DFT results

Au6Pd (space group P4/mmm) by GGA-PBEsol → lowest optical phonon at the zone centre (negative if imaginary) 58.61 cm⁻¹, resistivity from phonons at 300 K (in the basal plane) 3.484 μΩ cm, resistivity from phonons at 300 K (along c) 4.141 μΩ cm, electron-phonon coupling constant λ 0.127, electrons' mean free path at 300 K 36.50 nm